Relaxed structures from a DFT study of interstitial B near the interface of Si4O5N2 on Si(001)

They can include metastable forms and reference structures, such as a clean host or a free molecule. Learned potentials proposed many of the starting structures, and made any amorphous part.

A periodic cell (BH6N22O54Si154, charge +1), relaxed in r2SCAN:
237
Lattice="11.5491 0 0 0 11.5491 0 -0.5436 -0.5228 28.8671" pbc="T T T"
O 10.931 7.273 0.119
O 4.652 5.913 0.152
B 4.378 4.597 0.311
O 0.42 11.318 0.312
O 3.335 11.255 0.37
Si 9.27 3.862 0.51
Si 4.422 7.473 0.531
Si 10.326 11.418 0.502
Si 2.078 3.53 0.561
Si 4.978 11.192 0.633
Si 9.505 7.451 0.981
Si 2.182 7.608 1.028
Si 1.864 11.321 1.14
Si 5.672 3.487 1.257
O 5.546 7.843 1.677
Si 9.603 1.804 1.783
Si 1.82 5.5 2.012
Si 9.592 9.565 1.963
Si 5.561 1.417 2.174
Si 1.909 1.821 2.201
Si 9.453 5.515 2.217
Si 5.572 9.443 2.226
Si 1.815 9.414 2.422
Si 5.832 5.228 2.721
Si 7.663 1.662 3.292
Si 11.408 1.867 3.385
Si 7.643 9.578 3.375
Si 11.464 5.556 3.455
Si 11.345 9.455 3.55
Si 3.746 1.702 3.628
Si 3.677 5.56 3.567
Si 3.742 9.481 3.71
Si 7.754 5.717 3.752
Si 7.559 3.575 4.801
Si 11.396 7.5 4.847
Si 7.627 11.419 4.825
Si 11.399 11.458 4.785
Si 3.74 3.644 4.946
Si 11.42 3.687 4.866
Si 3.732 7.497 4.94
Si 7.627 7.715 4.91
Si 3.702 11.392 5.014
Si 9.485 3.685 6.217
Si 1.765 7.525 6.232
Si 5.679 7.55 6.249
Si 1.722 11.411 6.231
Si 5.696 11.404 6.222
Si 9.522 11.421 6.207
Si 1.775 3.669 6.258
Si 5.682 3.658 6.253
Si 9.526 7.575 6.274
Si 5.658 1.74 7.608
Si 1.768 1.751 7.609
Si 9.485 1.765 7.596
Si 1.776 5.612 7.604
Si 5.686 5.612 7.591
Si 9.465 5.62 7.592
Si 1.745 9.478 7.557
Si 5.65 9.487 7.59
Si 9.526 9.514 7.6
Si 3.71 1.74 8.933
Si 3.727 5.622 8.94
Si 3.678 9.497 8.896
Si 7.577 9.492 8.941
Si 7.564 1.747 8.963
Si -0.14 1.76 8.966
Si -0.153 5.617 8.965
Si 7.569 5.62 8.983
Si -0.123 9.503 8.967
Si 3.682 -0.17 10.305
Si 7.549 -0.161 10.348
Si -0.144 3.675 10.31
Si 3.708 3.664 10.275
Si 7.544 3.668 10.296
Si -0.139 7.582 10.299
Si 3.685 7.592 10.269
Si 7.558 7.58 10.301
Si -0.131 -0.151 10.356
Si 9.461 3.632 11.628
Si 5.617 3.678 11.643
Si 9.489 7.605 11.644
Si 5.604 7.659 11.623
Si 1.797 -0.163 11.721
Si 5.584 -0.161 11.679
Si 9.482 -0.153 11.702
Si 1.796 3.647 11.652
Si 1.776 7.554 11.675
Si 9.497 5.607 12.845
Si 5.548 5.692 12.854
Si 5.573 1.755 13.031
Si 1.77 5.579 12.972
Si 1.766 1.758 13.087
Si 9.457 1.759 13.073
Si 1.82 9.46 13.093
Si 5.627 9.523 13.121
Si 9.464 9.494 13.086
Si 7.528 5.772 14.041
Si -0.203 5.432 14.253
Si 3.704 5.668 14.315
Si 7.488 1.722 14.388
Si -0.139 9.418 14.405
Si -0.173 1.708 14.455
Si 3.689 1.815 14.457
Si 3.723 9.46 14.536
Si 7.565 9.629 14.518
Si 7.323 3.856 15.281
Si -0.128 7.361 15.526
Si 7.524 7.551 15.582
Si -0.185 -0.241 15.814
Si 3.735 -0.103 15.826
Si -0.264 3.614 15.844
Si 3.613 3.81 15.759
Si 3.727 7.474 15.87
Si 7.618 -0.014 16.061
Si 9.059 3.856 16.742
Si 5.622 4.451 16.8
Si 9.476 7.087 16.764
Si 5.766 6.804 16.931
Si 1.677 6.883 16.927
Si 1.742 0.179 17.027
H 1.732 1.678 17.031
Si 1.698 4.379 17.069
Si 5.575 -0.042 17.317
N 9.261 5.432 17.391
Si 9.67 -0.042 17.47
O 8.295 2.761 17.776
O 1.352 7.861 18.215
O 5.353 10.114 18.22
O 6.04 3.965 18.347
N 5.637 1.354 18.42
N 9.744 7.632 18.407
O 10.232 1.122 18.514
O 6.239 6.994 18.492
O 9.447 10.235 18.454
Si 6.893 2.605 18.603
O 1.97 3.718 18.552
Si 9.66 6.002 18.93
Si 1.823 -0.047 19.36
O 11.096 5.429 19.425
Si 9.354 8.934 19.412
N 3.54 -0.097 19.609
O 3.388 8.674 19.564
Si 4.405 9.943 19.555
Si 1.778 8.382 19.679
Si 4.521 1.328 19.778
N 1.023 1.494 19.949
Si 7.092 7.064 19.869
Si 10.845 1.331 20.022
Si 1.898 3.046 20.03
N 7.768 8.66 20.006
N 1.156 9.998 20.047
O 7.393 2.318 20.106
N 8.427 5.91 20.092
N 3.463 2.532 20.565
O 1.314 7.105 20.659
O 7.538 -0.306 20.792
Si 0.399 5.706 20.785
O 10.337 9.028 20.752
O 5.384 9.705 20.82
O 10.567 0.003 20.891
O 10.119 2.512 20.874
H 6.1 6.836 20.92
O 1.284 4.303 20.966
Si 6.99 9.743 21.061
Si 7.029 1.179 21.224
Si -0.143 10.201 21.16
N 5.349 1.157 21.328
Si 8.952 5.638 21.695
N 10.677 5.899 21.967
H 2.871 0.528 22.07
Si 3.861 1.607 22.054
Si 9.225 2.669 22.242
O 8.59 4.152 22.218
O 7.976 1.643 22.449
O 8.052 6.686 22.547
O 7.297 9.278 22.599
O 0.487 10.385 22.654
Si 7.201 7.824 23.306
O 5.614 7.431 23.355
O 10.158 2.43 23.534
O 3.952 2.015 23.634
H 1.206 4.887 23.606
Si 10.874 6.248 23.635
O 10.673 7.83 23.975
Si 0.971 10.883 24.138
N 0.791 5.597 24.196
O 2.495 -0.111 24.323
H 7.02 4.422 24.327
O 3.205 8.093 24.315
O 9.619 5.575 24.436
O 0.04 0.555 24.644
Si 4.687 7.529 24.674
Si 3.566 0.984 24.866
Si 10.451 1.663 24.918
N 7.797 7.765 24.918
N 0.837 9.467 25.088
N 7.089 4.965 25.177
Si 8.359 6.107 25.301
Si 10.856 8.759 25.295
O 4.891 0.234 25.416
O 4.604 6.063 25.402
Si 2.162 8.499 25.512
O 9.752 9.919 25.458
O 9.17 0.925 25.588
Si 1.313 5.572 25.826
N 5.349 8.645 25.806
O 2.459 4.435 25.921
O 10.916 2.8 25.959
Si 7.029 8.846 26.04
O 2.991 1.894 26.078
N 7.246 10.574 26.071
Si 5.724 5.167 26.182
O 1.817 7.066 26.201
Si 8.877 11.03 26.256
O 10.881 7.856 26.633
O 2.911 9.41 26.612
Si 5.879 -0.087 26.676
Si 3.312 3.338 26.743
N 5.041 3.685 26.779
N 8.859 6.158 26.924
N 0.05 5.221 26.969
Si 4.396 9.108 27.137
Si -0.448 3.607 27.331
O 6.304 1.299 27.41
Si 10.468 6.472 27.379
O 6.282 5.995 27.485
O 7.418 8.367 27.554
O 9.236 11.037 27.846
Si 6.038 2.809 27.949
Si 7.631 6.788 27.946
N 5.068 10.505 27.883
O 4.284 7.889 28.171
O 0.47 2.64 28.257
O 7.491 3.434 28.29
O 9.876 3.807 28.347
N 2.873 3.361 28.399
H 1.139 7.32 28.531

A periodic cell (BH6N22O54Si154, charge -1), relaxed in r2SCAN:
237
Lattice="11.5491 0 0 0 11.5491 0 -0.5436 -0.5228 28.8671" pbc="T T T"
O 10.897 7.297 0.138
B 4.355 4.641 0.265
O 0.41 11.33 0.322
O 3.313 11.277 0.359
Si 9.242 3.898 0.535
Si 4.394 7.495 0.463
Si 10.317 11.434 0.529
Si 2.091 3.532 0.582
Si 4.962 11.263 0.637
Si 9.469 7.453 1.011
Si 2.182 7.604 1.064
Si 1.855 11.335 1.155
Si 5.689 3.643 1.296
O 5.584 8.002 1.469
Si 9.592 1.824 1.798
Si 1.878 5.494 2.047
Si 9.573 9.573 1.982
Si 5.55 1.52 2.108
Si 1.905 1.828 2.222
Si 5.566 9.52 2.169
Si 9.414 5.529 2.271
Si 1.812 9.422 2.434
Si 5.944 5.508 2.507
Si 7.638 1.681 3.293
Si 11.404 1.866 3.398
Si 11.479 5.53 3.441
Si 7.617 9.56 3.38
Si 3.823 5.536 3.508
Si 3.771 1.727 3.615
Si 11.341 9.445 3.559
Si 3.761 9.473 3.692
Si 7.734 5.602 3.846
Si 11.409 7.473 4.841
Si 7.626 11.416 4.811
Si 11.401 11.45 4.792
Si 7.632 3.545 4.878
Si 3.769 3.681 4.918
Si 11.44 3.678 4.887
Si 3.752 7.467 4.898
Si 7.647 7.662 4.895
Si 3.724 11.396 4.986
Si 1.814 3.65 6.249
Si 5.704 3.65 6.241
Si 1.793 7.506 6.207
Si 5.691 7.543 6.229
Si 1.746 11.401 6.218
Si 5.705 11.4 6.219
Si 9.523 11.405 6.208
Si 9.53 3.605 6.267
Si 9.535 7.544 6.269
Si 1.767 9.459 7.539
Si 1.783 1.735 7.61
Si 5.673 1.738 7.604
Si 9.542 1.716 7.643
Si 1.792 5.594 7.591
Si 5.699 5.603 7.578
Si 9.487 5.583 7.586
Si 5.665 9.473 7.578
Si 9.542 9.488 7.59
Si 3.728 1.723 8.931
Si 3.743 5.611 8.931
Si 3.695 9.482 8.889
Si 7.592 9.478 8.932
Si -0.099 1.707 9.002
Si 7.584 1.728 8.96
Si -0.133 5.594 8.957
Si 7.584 5.606 8.969
Si -0.102 9.485 8.957
Si 3.697 -0.187 10.305
Si 7.565 -0.179 10.345
Si -0.12 3.651 10.307
Si 3.722 3.651 10.267
Si 7.558 3.655 10.287
Si -0.122 7.562 10.29
Si 3.698 7.578 10.265
Si 7.573 7.564 10.293
Si -0.1 11.359 10.38
Si 9.479 3.617 11.618
Si 5.631 3.663 11.637
Si 5.619 7.643 11.617
Si 9.505 7.592 11.636
Si 1.823 -0.193 11.736
Si 5.6 -0.179 11.677
Si 9.498 -0.172 11.703
Si 1.814 3.631 11.652
Si 1.79 7.54 11.672
Si 9.512 5.593 12.838
Si 5.562 5.677 12.851
Si 5.585 1.741 13.027
Si 1.786 5.565 12.97
Si 1.782 1.741 13.086
Si 9.471 1.746 13.067
Si 1.841 9.437 13.103
Si 5.641 9.506 13.121
Si 9.477 9.477 13.086
Si 7.543 5.758 14.036
Si -0.19 5.424 14.25
Si 3.718 5.657 14.316
Si 7.501 1.711 14.384
Si -0.127 9.406 14.407
Si -0.161 1.699 14.451
Si 3.703 1.801 14.457
Si 3.74 9.441 14.542
Si 7.579 9.613 14.518
Si 7.336 3.845 15.281
Si -0.117 7.35 15.529
Si 7.537 7.535 15.581
Si -0.178 -0.249 15.813
Si 3.744 -0.117 15.826
Si -0.254 3.605 15.84
Si 3.624 3.796 15.761
Si 3.74 7.461 15.876
Si 7.627 -0.026 16.058
Si 9.071 3.85 16.741
Si 5.633 4.441 16.797
Si 9.486 7.075 16.767
Si 5.778 6.79 16.93
Si 1.688 6.874 16.93
Si 1.749 0.17 17.026
H 1.744 1.669 17.041
Si 1.705 4.371 17.064
Si 5.583 -0.052 17.312
N 9.271 5.422 17.402
Si 9.676 -0.045 17.468
O 8.306 2.755 17.778
O 1.361 7.847 18.225
O 5.36 10.108 18.226
N 5.644 1.347 18.416
O 6.049 3.957 18.351
N 9.749 7.626 18.412
O 10.234 1.123 18.515
O 6.248 6.985 18.495
O 9.459 10.232 18.458
Si 6.902 2.597 18.599
O 1.967 3.718 18.557
Si 9.663 5.998 18.94
Si 1.824 -0.051 19.358
O 11.096 5.427 19.444
Si 9.358 8.931 19.412
N 3.543 -0.1 19.607
O 3.389 8.672 19.575
Si 4.408 9.941 19.557
Si 1.779 8.377 19.687
Si 4.525 1.326 19.77
Si 7.096 7.062 19.873
Si 10.843 1.332 20.024
N 1.022 1.491 19.954
Si 1.898 3.044 20.032
N 7.77 8.661 20.005
O 7.403 2.312 20.102
N 8.43 5.911 20.102
N 1.157 9.994 20.051
N 3.466 2.529 20.556
O 1.314 7.103 20.672
O 7.542 -0.308 20.79
Si 0.396 5.704 20.806
O 10.339 9.025 20.754
O 5.387 9.706 20.823
O 10.556 -0.003 20.877
O 10.124 2.509 20.889
H 6.099 6.84 20.919
O 1.285 4.299 20.974
Si 6.994 9.742 21.064
Si 7.034 1.177 21.222
Si -0.146 10.204 21.162
N 5.354 1.157 21.318
Si 8.948 5.646 21.711
Si 3.865 1.602 22.045
N 10.674 5.9 21.986
H 2.884 0.516 22.053
O 8.582 4.154 22.216
Si 9.225 2.674 22.257
O 7.977 1.643 22.449
O 8.038 6.7 22.544
O 7.3 9.283 22.599
O 0.475 10.415 22.649
O 5.6 7.45 23.347
Si 7.189 7.833 23.319
O 3.951 2.022 23.613
O 10.144 2.45 23.557
H 1.161 4.863 23.658
Si 10.859 6.255 23.662
O 10.654 7.838 23.984
Si 0.951 10.908 24.142
N 0.776 5.61 24.221
O 2.478 -0.089 24.296
O 3.185 8.099 24.296
H 7.018 4.42 24.351
O 9.589 5.589 24.439
O 0.027 0.584 24.649
Si 4.67 7.547 24.672
Si 3.553 0.999 24.858
N 7.779 7.784 24.926
Si 10.439 1.689 24.952
N 0.807 9.485 25.07
N 7.067 4.99 25.183
Si 8.337 6.124 25.324
Si 10.831 8.776 25.305
O 4.879 0.258 25.408
O 4.589 6.08 25.387
Si 2.145 8.532 25.492
O 9.731 9.942 25.455
O 9.16 0.94 25.607
N 5.326 8.681 25.784
Si 1.3 5.602 25.86
O 2.95 1.921 26.033
O 10.9 2.829 25.987
O 2.439 4.461 25.956
Si 7 8.867 26.05
N 7.228 10.598 26.079
Si 5.695 5.176 26.19
O 1.791 7.111 26.195
Si 8.86 11.044 26.28
O 2.895 9.512 26.525
O 10.854 7.879 26.643
Si 5.859 -0.056 26.689
Si 3.298 3.34 26.753
N 5.025 3.687 26.754
N 8.836 6.185 26.939
N 0.029 5.252 26.986
Si 4.351 9.156 27.109
O 6.267 1.325 27.422
Si -0.461 3.638 27.37
Si 10.443 6.498 27.408
O 6.254 6.015 27.484
O 7.379 8.381 27.559
N 5.04 10.527 27.874
O 9.23 11.036 27.859
Si 6.007 2.841 27.991
Si 7.6 6.804 27.974
O 4.123 7.887 28.04
O 0.461 2.669 28.279
O 7.5 3.425 28.262
N 2.893 3.274 28.402
O 9.864 3.849 28.377
H 1.113 7.306 28.573
O 3.905 5.433 28.8

A periodic cell (BH6N22O54Si154, charge -1), relaxed in r2SCAN:
237
Lattice="11.5491 0 0 0 11.5491 0 -0.5436 -0.5228 28.8671" pbc="T T T"
O 10.96 7.288 0.168
O 3.31 11.342 0.315
O 0.395 11.388 0.323
O 5.319 6.052 0.547
Si 10.305 11.429 0.519
Si 2.466 3.707 0.576
Si 9.369 3.84 0.575
Si 4.674 7.545 0.622
Si 4.95 11.272 0.608
Si 5.334 3.249 0.758
Si 2.387 7.398 0.967
Si 9.508 7.446 0.997
Si 1.857 11.39 1.146
B 2.34 5.477 1.53
Si 9.539 1.787 1.83
O 5.619 8.095 1.833
Si 5.48 5.215 1.978
Si 9.55 9.577 1.962
Si 5.485 1.463 2.137
Si 1.815 1.986 2.201
Si 9.322 5.53 2.239
Si 1.81 9.321 2.278
Si 5.529 9.683 2.277
Si 1.358 4.607 2.925
Si 7.56 1.724 3.277
Si 11.331 1.869 3.415
Si 3.597 5.579 3.369
Si 7.334 5.605 3.424
Si 7.604 9.664 3.392
Si 11.351 9.441 3.49
Si 3.657 1.751 3.594
Si 3.639 9.573 3.684
Si 11.059 5.626 3.795
Si 7.445 7.619 4.707
Si 7.554 -0.063 4.829
Si 7.424 3.646 4.752
Si 3.588 3.731 4.843
Si 3.612 7.513 4.799
Si 11.318 11.438 4.764
Si 3.595 -0.089 4.999
Si 11.19 3.641 4.986
Si 11.238 7.616 4.95
Si 5.553 7.54 6.145
Si 1.628 -0.105 6.229
Si 1.663 3.691 6.215
Si 5.537 3.674 6.186
Si 1.69 7.544 6.192
Si 9.295 7.577 6.221
Si 5.6 11.422 6.197
Si 9.438 11.429 6.207
Si 9.263 3.63 6.276
Si 5.589 5.62 7.533
Si 1.664 9.491 7.529
Si 5.547 9.474 7.527
Si 9.356 1.737 7.642
Si 1.671 1.789 7.599
Si 5.559 1.765 7.573
Si 1.689 5.625 7.571
Si 9.348 5.622 7.562
Si 9.352 9.505 7.572
Si 3.624 1.751 8.912
Si 3.645 5.634 8.904
Si 11.302 5.634 8.923
Si 3.597 9.503 8.868
Si 7.442 9.502 8.935
Si 11.309 9.491 8.904
Si 7.437 1.725 8.978
Si 11.314 1.774 8.959
Si 7.463 5.631 8.954
Si 3.614 7.598 10.245
Si 3.614 -0.165 10.285
Si 11.33 -0.161 10.316
Si 3.643 3.678 10.251
Si 7.466 3.676 10.274
Si 11.334 3.696 10.289
Si 7.472 7.582 10.286
Si 11.333 7.59 10.268
Si 7.435 -0.171 10.363
Si 9.393 3.645 11.607
Si 1.734 3.66 11.629
Si 5.551 3.686 11.632
Si 9.418 7.61 11.62
Si 5.531 7.663 11.614
Si 1.722 -0.171 11.688
Si 5.496 -0.162 11.697
Si 9.404 -0.158 11.679
Si 1.708 7.562 11.651
Si 9.445 5.617 12.833
Si 5.499 5.698 12.848
Si 5.523 1.766 13.029
Si 9.408 1.762 13.047
Si 1.728 5.589 12.957
Si 1.718 1.758 13.055
Si 1.772 9.462 13.08
Si 5.571 9.517 13.126
Si 9.415 9.493 13.071
Si 7.482 5.782 14.036
Si -0.243 5.444 14.236
Si 3.665 5.675 14.314
Si -0.213 1.711 14.429
Si 7.453 1.73 14.379
Si 3.641 1.817 14.445
Si -0.184 9.423 14.395
Si 3.677 9.453 14.539
Si 7.528 9.622 14.513
Si 7.31 3.867 15.282
Si -0.142 7.366 15.52
Si 7.511 7.549 15.595
Si -0.2 -0.231 15.805
Si 3.719 -0.101 15.817
Si -0.279 3.617 15.818
Si 3.593 3.811 15.753
Si 3.716 7.471 15.885
Si 7.618 -0.016 16.046
Si 9.063 3.868 16.729
Si 5.611 4.446 16.803
Si 9.478 7.085 16.77
Si 1.666 6.883 16.927
Si 1.733 0.173 17.024
H 1.709 1.671 17.045
Si 5.77 6.797 16.96
Si 1.683 4.377 17.056
Si 5.585 -0.048 17.289
N 9.289 5.429 17.409
Si 9.68 -0.034 17.481
O 8.311 2.757 17.755
O 1.363 7.857 18.227
O 5.382 10.105 18.198
O 6.047 3.95 18.347
N 5.666 1.342 18.4
N 9.786 7.632 18.409
O 10.243 1.122 18.542
O 1.965 3.704 18.537
O 6.291 6.962 18.517
O 9.486 10.235 18.464
Si 6.914 2.596 18.587
Si 9.721 6.003 18.94
Si 1.855 -0.06 19.357
O 11.158 5.442 19.448
Si 9.402 8.932 19.419
O 3.432 8.663 19.548
Si 4.447 9.935 19.54
N 3.575 -0.109 19.592
Si 1.823 8.374 19.681
Si 4.559 1.315 19.757
Si 7.158 7.049 19.89
Si 10.881 1.319 20.042
N 1.059 1.48 19.953
Si 1.936 3.031 20.015
N 7.814 8.656 20.007
O 7.434 2.314 20.085
N 8.514 5.915 20.124
N 1.205 9.986 20.062
N 3.507 2.523 20.533
O 1.391 7.094 20.668
O 7.586 -0.303 20.786
Si 0.475 5.697 20.806
O 10.389 9.019 20.759
O 5.432 9.705 20.802
O 10.615 -0.014 20.907
O 10.176 2.499 20.912
H 6.172 6.817 20.944
O 1.351 4.288 20.964
Si 7.038 9.745 21.059
Si 7.077 1.185 21.214
Si -0.088 10.19 21.184
N 5.395 1.151 21.302
Si 9.056 5.651 21.732
Si 3.911 1.609 22.031
N 10.792 5.876 22.021
H 2.919 0.532 22.051
O 8.659 4.162 22.229
Si 9.282 2.676 22.281
O 8.018 1.656 22.443
O 8.151 6.719 22.541
O 7.361 9.291 22.592
O 0.551 10.379 22.672
O 5.696 7.453 23.343
Si 7.283 7.835 23.31
O 4.019 2.042 23.591
O 10.196 2.461 23.588
H 1.297 4.695 23.721
Si 11.028 6.164 23.713
O 10.877 7.746 24.089
Si 1.05 10.907 24.154
O 2.572 -0.072 24.313
H 7.187 4.386 24.293
N 0.928 5.449 24.285
O 3.287 8.121 24.31
O 9.707 5.54 24.432
O 0.119 0.589 24.623
Si 4.764 7.535 24.666
Si 3.643 1.034 24.856
N 7.898 7.767 24.904
Si 10.539 1.688 24.969
N 7.186 4.981 25.108
N 0.936 9.507 25.122
O 4.668 6.041 25.328
Si 8.458 6.105 25.301
O 4.969 0.272 25.385
Si 10.97 8.768 25.358
O 9.849 9.926 25.438
Si 2.257 8.518 25.524
O 9.263 0.925 25.606
N 5.435 8.642 25.796
Si 1.425 5.548 25.945
O 3.07 1.983 26.017
O 11.04 2.788 26.027
Si 7.116 8.842 26.02
N 7.323 10.56 26
Si 5.812 5.155 26.105
O 1.866 7.086 26.164
Si 8.947 11.021 26.249
O 2.581 4.493 26.367
Si 5.982 -0.071 26.629
O 3.018 9.376 26.649
N 5.213 3.666 26.706
O 10.953 7.944 26.743
Si 3.519 3.274 26.924
N 8.947 6.173 26.923
N 0.068 5.279 26.977
O 6.578 1.305 27.239
Si 4.519 9.12 27.16
O 6.371 6.048 27.349
Si -0.288 3.645 27.384
Si 10.532 6.528 27.429
O 7.517 8.39 27.533
O 9.242 11.016 27.843
Si 6.212 2.773 27.862
Si 7.69 6.801 27.924
N 5.135 10.572 27.862
O 0.923 2.953 28.161
O 4.502 7.904 28.197
O 7.593 3.459 28.355
O 10.059 3.599 28.438
H 1.361 7.167 28.471
N 3.39 2.857 28.59

A periodic cell (BH6N22O54Si154, charge +1), relaxed in r2SCAN:
237
Lattice="11.5491 0 0 0 11.5491 0 -0.5436 -0.5228 28.8671" pbc="T T T"
O 4.576 5.94 0.048
O 10.87 7.283 0.133
O 0.411 11.346 0.308
O 3.331 11.268 0.375
Si 9.216 3.831 0.511
Si 4.333 7.514 0.457
Si 10.313 11.418 0.489
Si 5.004 3.202 0.625
Si 2.111 3.532 0.64
Si 4.976 11.229 0.626
B 5.203 5.141 0.969
Si 9.444 7.457 0.991
Si 2.112 7.653 1.006
Si 1.855 11.359 1.14
Si 9.583 1.806 1.781
O 5.438 7.74 1.781
Si 1.866 5.547 2.027
Si 9.563 9.577 1.958
Si 5.484 1.518 2.111
Si 9.442 5.518 2.201
Si 1.843 1.835 2.252
Si 5.54 9.489 2.267
Si 1.791 9.452 2.421
Si 5.707 6.094 2.569
Si 7.597 1.759 3.234
Si 11.353 1.867 3.412
Si 11.459 5.572 3.431
Si 7.626 9.588 3.387
Si 3.713 1.745 3.631
Si 3.648 5.663 3.626
Si 11.318 9.468 3.55
Si 7.668 5.698 3.69
Si 3.701 9.52 3.735
Si 7.558 -0.064 4.773
Si 11.355 -0.082 4.796
Si 7.528 3.634 4.795
Si 11.378 7.511 4.841
Si 3.737 3.706 4.926
Si 11.4 3.713 4.86
Si 7.624 7.694 4.898
Si 3.677 7.563 5.009
Si 3.671 11.442 5.023
Si 1.686 -0.109 6.236
Si 9.459 -0.095 6.183
Si 1.768 3.703 6.237
Si 5.662 3.69 6.25
Si 9.455 3.709 6.197
Si 5.667 11.433 6.222
Si 1.711 7.571 6.271
Si 5.668 7.578 6.252
Si 9.51 7.591 6.272
Si 1.748 1.788 7.602
Si 5.638 1.77 7.604
Si 9.464 1.794 7.583
Si 1.754 5.633 7.607
Si 5.665 5.637 7.594
Si 9.444 5.635 7.587
Si 1.709 9.521 7.58
Si 5.637 9.513 7.591
Si 9.486 9.544 7.582
Si 3.69 1.761 8.929
Si 3.706 5.643 8.941
Si 3.66 9.518 8.895
Si 7.556 9.513 8.945
Si -0.163 1.782 8.958
Si 7.547 1.77 8.957
Si 7.551 5.64 8.982
Si 11.373 5.634 8.964
Si -0.166 9.538 8.969
Si 3.669 -0.15 10.305
Si 7.535 -0.139 10.347
Si -0.163 3.692 10.309
Si 3.692 3.682 10.274
Si 7.528 3.687 10.295
Si -0.162 7.604 10.291
Si 3.668 7.611 10.269
Si 7.542 7.598 10.302
Si -0.153 -0.122 10.36
Si 9.445 3.646 11.629
Si 1.78 3.661 11.65
Si 5.602 3.691 11.643
Si 9.473 7.618 11.643
Si 5.589 7.672 11.623
Si 1.783 -0.15 11.718
Si 5.572 -0.146 11.679
Si 9.465 -0.134 11.706
Si 1.756 7.571 11.67
Si 9.485 5.621 12.846
Si 5.537 5.704 12.854
Si 5.565 1.768 13.032
Si 1.76 5.594 12.969
Si 1.757 1.77 13.085
Si 9.445 1.775 13.076
Si 1.809 9.472 13.093
Si 5.619 9.534 13.121
Si 9.455 9.506 13.085
Si 7.517 5.782 14.044
Si -0.212 5.443 14.25
Si 3.695 5.677 14.316
Si 7.48 1.731 14.392
Si -0.149 9.428 14.407
Si -0.181 1.715 14.452
Si 3.681 1.822 14.456
Si 3.715 9.464 14.535
Si 7.56 9.631 14.519
Si 7.321 3.866 15.285
Si -0.13 7.368 15.527
Si 7.523 7.555 15.591
Si -0.19 -0.231 15.816
Si 3.732 -0.099 15.822
Si -0.265 3.62 15.837
Si 3.612 3.815 15.759
Si 3.726 7.479 15.876
Si 7.621 -0.013 16.058
Si 9.064 3.86 16.739
Si 5.623 4.45 16.807
Si 9.478 7.085 16.77
Si 5.768 6.803 16.943
Si 1.675 6.881 16.927
Si 1.742 0.18 17.024
H 1.73 1.679 17.038
Si 1.695 4.379 17.064
Si 5.58 -0.049 17.304
N 9.275 5.429 17.401
Si 9.671 -0.041 17.48
O 8.306 2.756 17.767
O 1.35 7.84 18.227
O 5.362 10.104 18.205
N 5.65 1.346 18.407
O 6.05 3.955 18.351
N 9.756 7.628 18.41
O 10.231 1.112 18.538
O 1.963 3.714 18.547
O 6.254 6.979 18.503
O 9.451 10.229 18.457
Si 6.906 2.594 18.598
Si 9.68 6 18.939
Si 1.833 -0.057 19.355
O 11.111 5.431 19.448
Si 9.363 8.928 19.414
Si 4.415 9.932 19.541
N 3.552 -0.108 19.593
O 3.4 8.66 19.553
Si 1.791 8.368 19.683
Si 4.535 1.317 19.76
Si 7.111 7.051 19.878
Si 10.858 1.316 20.041
N 1.035 1.482 19.951
Si 1.909 3.035 20.022
N 7.779 8.65 20.011
N 1.171 9.985 20.045
O 7.415 2.297 20.097
N 8.455 5.907 20.109
N 3.477 2.52 20.543
O 1.331 7.095 20.676
O 7.555 -0.322 20.805
Si 0.421 5.692 20.807
O 10.35 9.013 20.751
O 5.391 9.698 20.808
O 10.596 -0.013 20.917
O 10.14 2.495 20.901
H 6.119 6.824 20.93
O 1.306 4.289 20.97
Si 6.995 9.731 21.062
Si 7.045 1.168 21.222
Si -0.123 10.176 21.164
N 5.363 1.146 21.31
Si 8.976 5.623 21.712
H 2.882 0.512 22.044
Si 3.872 1.593 22.028
N 10.709 5.857 22.01
O 8.598 4.138 22.225
Si 9.239 2.658 22.264
O 7.987 1.632 22.453
O 8.059 6.664 22.558
O 7.282 9.251 22.599
O 0.512 10.312 22.659
Si 7.189 7.796 23.301
O 5.6 7.405 23.365
O 3.957 2.006 23.602
O 10.166 2.443 23.567
H 1.222 4.76 23.709
Si 10.904 6.162 23.692
O 10.738 7.748 24.034
Si 1.001 10.844 24.129
O 2.528 -0.154 24.3
H 7.007 4.37 24.347
N 0.803 5.475 24.289
O 3.183 8.071 24.344
O 9.607 5.53 24.464
O 0.072 0.531 24.59
Si 4.67 7.51 24.682
Si 3.572 0.976 24.834
Si 10.512 1.648 24.924
N 7.79 7.735 24.91
N 0.851 9.455 25.12
N 7.057 4.941 25.18
Si 8.333 6.077 25.304
Si 10.87 8.742 25.309
O 4.905 0.239 25.391
O 4.557 6.044 25.406
O 9.766 9.909 25.405
O 9.233 0.916 25.607
Si 2.154 8.466 25.552
N 5.343 8.64 25.8
Si 1.274 5.524 25.942
O 2.961 1.889 26.012
O -0.476 2.739 25.973
Si 7.031 8.825 26.017
N 7.273 10.54 26.011
Si 5.675 5.128 26.171
O 1.78 7.038 26.241
Si 8.901 11.01 26.229
O 2.377 4.404 26.313
Si 5.941 -0.079 26.61
N 5.016 3.633 26.727
O 10.839 7.896 26.686
O 2.912 9.349 26.672
Si 3.306 3.215 26.893
N 8.804 6.165 26.934
N -0.072 5.235 26.993
Si 4.43 9.152 27.139
O 6.55 1.306 27.199
Si 11.013 3.609 27.325
Si 10.398 6.505 27.393
O 6.234 5.975 27.47
O 7.378 8.365 27.547
O 9.233 10.981 27.826
Si 5.986 2.689 27.853
Si 7.568 6.784 27.945
N 5.085 10.577 27.863
O 9.586 3.582 28.065
O 4.419 7.989 28.264
O 0.389 2.871 28.415
H 1.057 7.368 28.516
N 2.977 2.784 28.551
O 7.206 3.411 28.657
